Calculated properties

With revPBE, we obtain for B2 MnRh (biaxially strained by +2% in the (001) plane, cell otherwise fixed) a net magnetization of 2.07 μ_B/atom. With GFN1-xTB (tight binding), we obtain for orthorhombic GaAl$_{2}$As$_{3}$ in #44 a volume per atom of 22.4 Å³/atom. With SevenNet-l3i5 (machine-learned potential), we obtain for Hf2TaMoSi4 in Pmm2 (remark: doubtful: it relaxed to a cell whose proportions differ from the given one's by over 8%) a volume per atom of 16.9 Å³/atom. With PET-OMat-S (machine-learned potential), we obtain for RuCuAl4 in P4/nmm (-2% biaxial strain in the (001) plane) a strain energy of 4.757 meV/atom and a mean biaxial stress (tension positive) of -2.291 GPa. Calculations on ReO3-type aluminum trifluoride ((001) biaxial strain, ε = -2%) with DFT (PBEsol) (remark: doubtful) yield a direction-averaged hole mass m$_{h}$ (harmonic mean) of 2.213 m₀. With GFN1-xTB (tight binding), we obtain for monoclinic SnSi$_{5}$C$_{6}$ in #8 (biaxially strained by -3.6% in the (001) plane, cell otherwise fixed) a direction-averaged hole mass m$_{h}$ (harmonic mean) of 1.285 m₀, a strain energy of 48.17 meV/atom and a mean biaxial stress (tension positive) of -19.98 GPa. Calculations on trigonal Cd$_{2}$HgS$_{3}$ in #156 ((0001) biaxial strain, ε = -1%) with PET-OMAD-S (machine-learned potential) yield a strain energy of 1.508 meV/atom and a mean biaxial stress (tension positive) of -0.958 GPa. With PET-OMAD-S (machine-learned potential), we obtain for rhombohedral Na$_{2}$TaNbO$_{6}$ in #146 a volume per atom of 11.9 Å³/atom. Calculations on KTlCrO3 in Cmcm with PBE+U yield a unit cell dimension a of 5.799 Å, a cell length b of 14.43 Å and a lattice parameter c of 5.383 Å. Calculations on trigonal Ga$_{3}$PSb$_{2}$ in #156 with DFT (PBE) yield a volume per atom of 26.8 Å³/atom. With r2SCAN meta-GGA, we obtain for rhombohedral TaNb$_{3}$WC$_{5}$ in #160 (remark: doubtful: it includes the strain energy of another functional's geometry) an enthalpy of formation of -0.52 eV per atom. With HSE06@PBE, we obtain for tetragonal NaLiLu$_{2}$O$_{4}$ in #119 a calculated min. direct gap of 6.326 eV.